gaseous SnCl4(thf), name: tetrachloro(tetrahydrofuran)tin | ωB97M-V without VV10//ωB97X-D3(BJ) | dipole moment: 6.52 D
gas-phase oxygen atom transfer (OAT) reaction of WO3 with CO forming WO2 and CO2 | PW6B95-D3(BJ)//ωB97X-D3(BJ) (remark: the same calculation in ωB97M-V missed its lab check on transition metals' reaction enthalpies; spin-contaminated) | reaction enthalpy at 298 K: 36.6 kJ/mol
Al-doped SiGe (F-43m, 3.7×10²⁰ cm⁻³, 1.56% of Ge sites substituted), ordered alloy, periodic array of neutral dopants, at the undoped r2SCAN lattice, no spin-orbit coupling | LAK on r²SCAN geometries (remark: not checked against measurements) | shift of the valence band edge on doping (aligned at the host's cores): 0.064 eV | spectral weight kept by the valence band edge: 96 % | share of the valence band edge on Al: 1.6 % | shift of the conduction band edge on doping (aligned at the host's cores): 0.026 eV | spectral weight kept by the conduction band edge: 99 % | share of the conduction band edge on Al: 0.3 %
NiO (100) surface, no adsorbates, etch step *Ni + *OH + HCl(g) → *Ni-Cl + H2O(g) (HCl turning OH into H2O; once the site has reacted with 1 HCl), 1.38 nm² cell | RPBE//r²SCAN+rVV10 (remark: not checked against measurements; no Hubbard U; other bonds change too) | reaction energy (from the separated reactants to the separated products, at the best site found): -0.39 eV
AlSb (F-43m), carbon substitutional on aluminum | r²SCAN+rVV10 | unpaired electrons (charge +1): 0.0 | unpaired electrons (charge 0): 1 | unpaired electrons (charge -1): 0.0 | local moment on the C atom (charge 0, in its PAW sphere): 0.14 μB
monoclinic (P21/c) Hf0.5Zr0.5O2 with Sn on 6.25% of the cation sites, clamped to the polar phase's (001) plane at 0% biaxial strain, in its own lowest orientation, one quasi-random Hf15Zr15Sn2O64 cell | LDA (remark: not checked against measurements) | shortest edge of the pseudocubic cell: 4.996 Å | middle edge of the pseudocubic cell: 5.201 Å | longest edge of the pseudocubic cell: 5.219 Å
breaking of the Ge-Si bond in a cluster model of SiGe, Ge(OH)3-SiH3, on reaction with OH⁻ in the aqueous phase, 3 further explicit waters, etchant at 1 mol/L, associative path | DLPNO-CCSD(T)/CBS//B3LYP-D4 plus ωB97M-V/SMD solvation (remark: this method missed its lab check) | Gibbs energy of the reactant complex relative to the separated reactants (25 °C): 6.3 kJ/mol | Gibbs energy of the first transition state relative to the separated reactants (Ge-O forms, 25 °C): 32.3 kJ/mol | Gibbs energy of the first intermediate relative to the separated reactants (adduct, 25 °C): 20.9 kJ/mol | Gibbs energy of the second transition state relative to the separated reactants (Ge-Si breaks, 25 °C): 84.9 kJ/mol | Gibbs energy of the second intermediate relative to the separated reactants (with the bond broken and a new group on the center, 25 °C): 78.8 kJ/mol | Gibbs energy of the third transition state relative to the separated reactants (H transfer, 25 °C): 86.6 kJ/mol
amorphous InGaZnO4, defect-free, quenched sample 8 | HSE06 ΔSCF on r²SCAN geometries (remark: such values missed their lab check; a learned potential made the glass) | change in the mean binding-energy difference O 1s less In 3d (relative to crystalline In2O3): 0.19 eV | change in the mean binding-energy difference O 1s less Ga 2p (relative to crystalline β-Ga2O3): -0.16 eV | change in the mean binding-energy difference O 1s less Zn 2p (relative to crystalline ZnO): -0.19 eV
clean Ru(0001), methoxo(methyl)bis(methylcyclopentadienyl)hafnium adsorbed on a full inhibitor layer of bis(dimethylamino)dimethylsilane (bound by SiMe2(NMe2)2 → SiC6H17N2* + ½ H2; 1.9 per nm²), less one molecule per cell,, 1.57 nm² cell, gas at 10 Pa | transition-state theory on optB88-vdW//r²SCAN+rVV10 (remark: not checked against measurements; with estimated vibrations) | log10 of the equilibrium fractional coverage by the intact molecule, ignoring reactions (250 °C): -3.4
a-HfO2 slab with 6.7 surface OH per nm², HfCl4 adsorbed on a full inhibitor layer of butanethiol (bound by BuSH + OH* → C4H9S* + H2O; 3.3 per nm²), 1.19 nm² cell | HSE06-D3(BJ)//r²SCAN+rVV10 (remark: not checked against measurements; includes a rearrangement of the surface; one patch of a glass that a learned potential made) | molecular adsorption energy (negative if bound): -1.68 eV
•Si≡SiO2 dangling-bond center close to the interface between SiO2 and (110)-oriented Si0.75Ge0.25 biaxially strained to Si, 1.4 Å into the amorphous SiO2 from interface 1, total charge 0, reaction: Si• + NH3 → Si-NH2 + H | RPBE (remark: one path at one site in one model; the released atom ends up bonded, not free; an end point may not be fully relaxed; the path dips below its end; not checked against measurements) | reaction energy (final less initial state): -0.42 eV
t-phase HfO2 (P42/nmc) with 6.25% Sc (cation-site basis) and 1.56% compensating O vacancies (O-site basis), clamped to the polar phase's (111) plane at -3% biaxial strain, in its own lowest orientation, one quasi-random Hf30Sc2O63 cell | PBEsol (remark: not checked against measurements; the tetragonal cell is distorted, and is tetragonal only on average) | mean optical permittivity: 4.96
4H-CSi, phosphorus substitutional on silicon paired with a carbon vacancy, in its lowest form at each charge | r²SCAN (remark: not checked against measurements) | relaxation volume (charge +1, Fermi level at the valence band top): -1.7 Å³ | relaxation volume (charge +1, Fermi level at the conduction band bottom): -1.3 Å³ | slope of the formation energy with tensile biaxial strain in the (001) plane (charge +1, Fermi level at the valence band top): 222 meV/% | slope of the formation energy with tensile strain under uniaxial stress along [100] (charge +1, Fermi level at the valence band top): 89 meV/%
Au adatom on Au(111) | r²SCAN+rVV10 | distance to the nearest Au atom (at its lowest site): 2.68 Å | height above the clean surface's outermost atom (at its lowest site): 1.98 Å | Bader charge (at its lowest site): -0.08 e | magnitude of its Hirshfeld spin moment (at its lowest site): 0.00 μB | energy in the hcp hollow less that in the fcc hollow: 0.040 eV
O2 on amorphous Al2O3 with fluorine at 7.2 per nm², coverage 0.90 per nm², intact | rev-vdW-DF2//r²SCAN+rVV10 (remark: not checked against measurements; one small patch, and a learned potential made the glass; the surface is metastable, as it has a lower form) | adsorption energy (negative if bound): -0.19 eV
short-circuited Al(111)/wurtzite Al0.67Sc0.33N(0001)/Al(111) capacitor, 12 cation planes thick, ordered alloy with zigzag chains of the rarer cation, fcc Al strained to fit the film, abrupt single-domain model | HSE06 band edges on the r²SCAN+rVV10 line-up (remark: this method missed its lab check; an electrode reconstructed) | electron barrier (interface that the polarization points away from): 1.25 eV | electron barrier (interface that the polarization points toward): 1.46 eV | hole barrier (interface that the polarization points away from): 2.99 eV | hole barrier (interface that the polarization points toward): 2.78 eV
gas-phase reaction Hf(CH3)2Cp2 + Si(NH2)4 → Hf(NHSi(NH2)3)(CH3)Cp2 + CH4, second reactant: a molecular model of an amino group; surface modeled: silicon nitride | ωB97M-V//ωB97X-D3(BJ) (remark: not checked against measurements) | activation enthalpy at 298 K (from separated reactants, singlet path): 62.7 kJ/mol
wurtzite AlN (P63mc), carbon substitutional on aluminum, in its lowest form at each charge | HSE06 (remark: not checked against measurements) | change in formation energy at a hydrostatic volume change of +1.5% (charge 0): 122 meV | change in formation energy at +2% biaxial strain in the (001) plane (charge 0): 85 meV | change in formation energy at -1% strain under uniaxial stress along [100] in the most favourable orientation (charge 0): -113 meV | change in formation energy at +1% strain under uniaxial stress along [100] in the most favourable orientation (charge 0): -26 meV
hydrogen interstitial (H_i) in amorphous Ga-Zn oxide with Ga:Zn = 1:1, mean over samples | HISS (remark: a learned potential made the glass; not checked against measurements) | transition level below conduction band (+1/-1, between each charge's most stable site, counting only the hydride at -1): 0.13 eV | transition level below conduction band (+1/-1, between each charge's most stable site): 0.14 eV
6-atom copper nucleus on the clean InP(110) surface, lowest form found, unreacted with the surface | r²SCAN+rVV10 (remark: this method missed its lab check; may include a change of the surface itself; an atom lies within the surface; rests on an intact structure that is metastable against reacting with the surface) | energy per atom relative to the bulk metal: 0.89 eV | binding energy per atom against free atoms (positive if bound): 3.25 eV | energy to split into adsorbed clusters of 4 and 2 atoms: -0.04 eV | energy to split into adsorbed clusters of 3 and 3 atoms: 0.53 eV
gaseous RhCl2(NH2)⁻, doublet, anion of: amidodichlororhodium | ωB97X-D3(BJ) | Hirshfeld charge on the Rh atom: 0.19 e | Hirshfeld charge on each Cl atom: -0.50 e | Hirshfeld charge on the amido ligand: -0.20 e | Hirshfeld spin population on the Rh atom: 0.82 | Hirshfeld spin population on each Cl atom: 0.00 | Hirshfeld spin population on the amido ligand: 0.17
alpha-quartz SiO2 (P3221), vanadium (V, which isn't a vacancy) on Si's site, charge -1, spin 1, about C2 symmetry, nucleus: O with 1 Si at 1.58 Å and 1 V at 1.86 Å, 1.86 Å from the atom with the most spin, mean of 4 alike | r²SCAN on HSE06 geometries | quadrupole coupling eQVzz/h of ¹⁷O: -2.95 MHz | net spin on the atom (in its Voronoi cell): 0.042 electrons
H2S on GaN(10-10) where each outermost Ga holds one OH and each outermost N holds one H, coverage 1.01 per nm², intact | r²SCAN+rVV10 | shortest hydrogen bond (S-H···O, from the adsorbate's H to the acceptor): 2.03 Å | largest change in S-H bond length on adsorption: 0.019 Å
Cu (Fm-3m), Cu-site Al at the energy barrier top for 1/2[1-10] shear on (110) | r²SCAN (remark: not checked against measurements) | segregation energy (on the site nearest the fault plane, negative if bound): 0.022 eV | segregation energy (on the lowest site near the fault, negative if bound): -0.090 eV